Simulation summary

When the reaction WCl5 → WCl3* + Cl* + Cl* (in which further bonds part too) on bare Ru(0001) (1.01 nm² cell, gas at 10 Pa) is calculated with transition-state theory on r2SCAN+rVV10 (remark: this method missed its lab check on sticking probabilities; other bonds change too), the base-10 logarithm of the reverse rate coefficient in s⁻¹ at 250 °C is 4.2.
We ran transition-state theory on ωB97M-V//r2SCAN+rVV10 on the reaction O-H* + Hf(MeCp)2Me2 → O-Hf(MeCp)2Me* + CH4 (Hf(MeCp)2Me2 = dimethylbis(methylcyclopentadienyl)hafnium) on amorphous HfO2 with 6.7 OH per nm² (1.19 nm² cell, gas at 10 Pa) (remark: r2SCAN+rVV10 missed its lab check on sticking probabilities; a higher saddle may lie on the way; an approximate top, which may be no true saddle; one patch of a glass that a learned potential made) and found that its base-10 logarithm of the reverse rate coefficient in s⁻¹ at 250 °C is -11.6 and its log10 of the reaction probability per impingement at T = 250 °C is -3.3.
When the reaction [C4H10N]* + MoCl5 → Cl* + [C4H10N]MoCl4* at a full inhibitor layer of butylamine (bound by BuNH2 → C4H10N* + ½ H2; 5.9 per nm²), less one molecule per cell, on clean (110) surface of molybdenum (1.54 nm² cell, gas at 10 Pa) is calculated with transition-state theory on r2SCAN+rVV10 (remark: not checked against measurements; from a constrained structure, not a true saddle; the top may be a constrained point on the way into the layer; with estimated vibrations), the base-10 logarithm of the reverse rate coefficient in s⁻¹ at 400 °C is -8.3 and the log10 of the reaction probability per impingement at T = 400 °C is 0.0.
We ran transition-state theory on optB88-vdW//r2SCAN+rVV10 on the reaction Ru(dmbd)(CO)3 → Ru(dmbd)(CO)2* + CO* (Ru(dmbd)(CO)3 = tricarbonyl(2,3-dimethylbutadiene)ruthenium) at a full inhibitor layer of butanal (bound by butanal → C4H7O* + ½ H2; 5.6 per nm²), less one molecule per cell, on clean TiN(100) (1.78 nm² cell, gas at 10 Pa) (remark: not checked against measurements; a higher saddle may lie on the way; a spectator ligand has slipped on or left its metal; a structure isn't fully relaxed; from a constrained structure, not a true saddle; with estimated vibrations) and found that its base-10 logarithm of the reverse rate coefficient in s⁻¹ at 250 °C is 10.4.
We ran transition-state theory on optB88-vdW//r2SCAN+rVV10 on the reaction HfCp(OMe)3 → C8H13HfO3* + H* (by C-H scission; HfCp(OMe)3 = (cyclopentadienyl)trimethoxohafnium) at a full inhibitor layer of acetylacetone (enol) (bound by Hacac → C5H7O2* + ½ H2; 2.7 per nm²), less one molecule per cell, on bare W(110) (1.48 nm² cell, gas at 10 Pa) (remark: not checked against measurements; from a constrained structure, not a true saddle; other bonds change too; with estimated vibrations) and found that its base-10 logarithm of the reverse rate coefficient in s⁻¹ at 250 °C is -5.1.
When the reaction O-H* + Si2H6 → O-SiH3* + SiH4 on a-Al2O3 slab with 7.2 surface OH per nm² (1.11 nm² cell, gas at 10 Pa) is calculated with transition-state theory on ωB97M-V//r2SCAN+rVV10 (remark: r2SCAN+rVV10 missed its lab check on sticking probabilities; one patch of a glass that a learned potential made; other bonds change too; the slab has a lower form), the base-10 logarithm of the reverse rate coefficient in s⁻¹ at 250 °C is -8.7 and the log10 of the reaction probability per impingement at T = 250 °C is -7.8.
We ran transition-state theory on r2SCAN+rVV10 on the reaction [C6H6N]* + MoCl5 → Cl* + [C6H6N]MoCl4 at a full inhibitor layer of aniline (bound by aniline + OH* → C6H6N* + H2O; 3.9 per nm²), less one molecule per cell, on a-Ta2O5 slab with 4.7 surface OH per nm² (1.27 nm² cell, gas at 10 Pa) (remark: not checked against measurements; an unconfirmed saddle; in the adsorbed product the ligand only bridges to the surface; one patch of a glass that a learned potential made; the slab has a lower form; with estimated vibrations) and found that its base-10 logarithm of the reverse rate coefficient in s⁻¹ at 400 °C is 12.3.
When the reaction HfCp(NMe2)3 → C11H22HfN3* + H* (by C-H scission; HfCp(NMe2)3 = (cyclopentadienyl)tris(dimethylamido)hafnium) at a full inhibitor layer of pivalic acid (bound by tBuCOOH → C5H9O2* + ½ H2; 3.4 per nm²) on clean (111) surface of copper (1.48 nm² cell, gas at 10 Pa) is calculated with transition-state theory on optB88-vdW//r2SCAN+rVV10 (remark: not checked against measurements; a product has no bond to the surface, and might desorb; an unconfirmed saddle; the inhibitors move aside, over an unknown barrier; with estimated vibrations), the base-10 logarithm of the reverse rate coefficient in s⁻¹ at 250 °C is 6.9.
We ran transition-state theory on HSE06-D3(BJ)//r2SCAN+rVV10 on the reaction O-H* + Ru(acac)2(CO)2 → O-Ru(acac)(CO)2* + Hacac (Ru(acac)2(CO)2 = bis(acetylacetonato)dicarbonylruthenium) at a full inhibitor layer of (dimethylamino)trimethylsilane (bound by SiMe3(NMe2) + H* → SiC3H9* + C2H7N; 2.8 per nm²), less one molecule per cell, on amorphous SiO2 with 4.1 OH per nm² (1.45 nm² cell, gas at 10 Pa) (remark: not checked against measurements; from a constrained structure, not a true saddle; one patch of a glass that a learned potential made; the slab has a lower form; the top may be a constrained point on the way into the layer; with estimated vibrations) and found that its base-10 logarithm of the reverse rate coefficient in s⁻¹ at 250 °C is 5.5 and its log10 of the reaction probability per impingement at T = 250 °C is -16.8.
We ran transition-state theory on HSE06-D3(BJ)//r2SCAN+rVV10 on the reaction N-H* + WOCl4 → N-WOCl3* + HCl on amorphous Si3N4 surface with 4.3 NH2 nm⁻² and 4.3 NH nm⁻² (1.16 nm² cell, gas at 10 Pa) (remark: r2SCAN+rVV10 missed its lab check on sticking probabilities; its edge-sharing tetrahedra may be unusually reactive; one patch of a glass that a learned potential made; the saddle may be that of another motion; the slab has a lower form) and found that its base-10 logarithm of the reverse rate coefficient in s⁻¹ at 250 °C is 12.1 and its log10 of the reaction probability per impingement at T = 250 °C is 0.0.